Calculated properties

At the r²SCAN level, NaNbS2 [P63/mmc, no. 194] shows a conduction-band effective mass of 0.64 mₑ.